DFT results

crystal	space group	method	r2SCAN BTE coherent share of κ<sub>lat</sub> at 600 K [%]	κ<sub>L</sub> anisotropy (max/min) at 600 K from the r²SCAN phonon BTE	r2SCAN BTE phonon thermal conductivity κ<sub>ph</sub> in the direction of poorest heat conduction at 600 K [W m-1 K-1]	⟨Γ/ω⟩ (phonon BTE, r2SCAN, 600 K) [%]	lattice thermal conductivity along the most conductive direction at 600 K (BTE, r2SCAN) [W m-1 K-1]	phonon MFP at 50% of cumulative κ<sub>L</sub> at 600 K from the Boltzmann transport equation with r2SCAN [nm]
geikielite (MgTiO3)	R-3	r2SCAN meta-GGA	16	1.11	5.49	4.2	6.08	16.8